We ran RPBE//rev-vdW-DF2 on an adlayer of Me-amd on Ru/Si-terminated CsCl-type RuSi(110) (0.97 nm² cell, Me-amd: N,N'-dimethylacetamidinate) (remark: not checked against measurements) and found that its mean formation energy per adsorbate (1.0 per nm², against CH4(g), NH3(g) and H2(g)) is 5.22 eV, its mean formation energy per adsorbate (2.1 per nm², against CH4(g), NH3(g) and H2(g)) is 5.32 eV, its mean formation energy per adsorbate (3.1 per nm², against CH4(g), NH3(g) and H2(g)) is 5.65 eV and its mean formation energy per adsorbate (4.1 per nm², against CH4(g), NH3(g) and H2(g)) is 6.62 eV.
We ran r2SCAN+rVV10//rev-vdW-DF2 on an adlayer of RuCp on Ru(10-11) (0.93 nm² cell) (remark: not checked against measurements) and found that its mean formation energy per adsorbate (1.1 per nm², against Ru(s), CH4(g) and H2(g)) is 4.79 eV, its mean formation energy per adsorbate (2.2 per nm², against Ru(s), CH4(g) and H2(g)) is 4.86 eV, its mean formation energy per adsorbate (3.2 per nm², against Ru(s), CH4(g) and H2(g)) is 4.93 eV and its mean formation energy per adsorbate (4.3 per nm², against Ru(s), CH4(g) and H2(g)) is 5.50 eV.
When an adlayer of atomic N on Ni/Si-terminated NiSi(111) (1.16 nm² cell) is calculated with RPBE//rev-vdW-DF2 (remark: not checked against measurements; the surface itself rearranges; lies above a mixture of thinner and denser layers in rev-vdW-DF2), the mean formation energy per adsorbate (8.6 per nm², against N2(g)) is -0.17 eV and the mean formation energy per adsorbate (12.1 per nm², against N2(g)) is -0.08 eV.
When an adlayer of NH2 on Si-terminated MnP-type RhSi(011) (axes b < a < c) (1.58 nm² cell) is calculated with r2SCAN+rVV10//rev-vdW-DF2 (remark: not checked against measurements; the surface itself rearranges), the mean formation energy per adsorbate (7.6 per nm², against NH3(g) and H2(g)) is -0.63 eV, the mean formation energy per adsorbate (10.1 per nm², against NH3(g) and H2(g)) is -0.43 eV, the mean formation energy per adsorbate (12.6 per nm², against NH3(g) and H2(g)) is -0.27 eV and the mean formation energy per adsorbate (13.3 per nm², against NH3(g) and H2(g)) is -0.23 eV.
We ran rev-vdW-DF2 on an adlayer of CH3O on Si-terminated HfSi(210) (axes b < c < a) (1.07 nm² cell) (remark: not checked against measurements) and found that its mean formation energy per adsorbate (0.9 per nm², against CH4(g), H2O(g) and H2(g)) is -0.36 eV, its mean formation energy per adsorbate (1.9 per nm², against CH4(g), H2O(g) and H2(g)) is -0.38 eV, its mean formation energy per adsorbate (3.7 per nm², against CH4(g), H2O(g) and H2(g)) is -0.34 eV, its mean formation energy per adsorbate (5.6 per nm², against CH4(g), H2O(g) and H2(g)) is -0.18 eV and its mean formation energy per adsorbate (7.5 per nm², against CH4(g), H2O(g) and H2(g)) is -0.06 eV.
We ran RPBE//rev-vdW-DF2 on the (100) facet of δ-Ni₂Si (b < a < c setting), Ni-terminated, with adsorbed NH₂ (1.05 nm² cell) (remark: not checked against measurements; the surface itself rearranges; may be far too high, as forms that rebuild the surface were set aside) and found that its mean formation energy per adsorbate (13.4 per nm², against NH3(g) and H2(g)) is 0.57 eV.
When an adlayer of C2H5 on Rh(111) (1.01 nm² cell) is calculated with RPBE//rev-vdW-DF2, the mean formation energy per adsorbate (1.0 per nm², against CH4(g) and H2(g)) is 1.75 eV, the mean formation energy per adsorbate (2.0 per nm², against CH4(g) and H2(g)) is 1.76 eV, the mean formation energy per adsorbate (3.0 per nm², against CH4(g) and H2(g)) is 1.77 eV, the mean formation energy per adsorbate (4.0 per nm², against CH4(g) and H2(g)) is 1.77 eV, the mean formation energy per adsorbate (5.0 per nm², against CH4(g) and H2(g)) is 1.92 eV and the mean formation energy per adsorbate (6.0 per nm², against CH4(g) and H2(g)) is 2.09 eV.
We ran rev-vdW-DF2 on an adlayer of atomic P on Co/Si-terminated CoSi2(110) (1.21 nm² cell) (remark: not checked against measurements; the surface itself rearranges) and found that its mean formation energy per adsorbate (16.5 per nm², against PH3(g) and H2(g)) is -0.45 eV.